| Compound | Case | Theory | Remark | Core-level C 1s binding energy (from the vacuum level of the adsorbate-free surface, calibrated to one measured line) [eV] |
|---|---|---|---|---|
| low-cristobalite SiO$_{2}$ (101) facet terminated by single silanols at 4.9/nm² | C atom (in C4H11O2Si; bonded to 3 H and O) of the adsorbed product of the step O-Si(nPr)(OMe)2* + H2O → O-Si(nPr)(OH)(OMe)* + MeOH (earlier: Si(nPr)(OMe)3 binds at O-H and loses OMe as MeOH), coverage 0.61 per nm² | HSE06 ΔSCF on r2SCAN+rVV10 geometries | its lab check passed, but had no case like this; the product may have lower forms | 292.11 |
| hydroxylated wurtzite ZnO(0001) surface with 5.6 OH per nm² in bridge sites | C atom (in C2H5Zn; bonded to 2 H, C and Zn) of the adsorbed product of the step O-H* + ZnEt2 → O-ZnEt* + C2H6, coverage 0.92 per nm² | PBEsol ΔSCF on r2SCAN+rVV10 geometries | its lab check passed, but had no case like this; the slab has an unscreened polarization field; the slab's own field lowers the top's lines by roughly 0.2 eV against the substrate's; the product may have lower forms | 287.29 |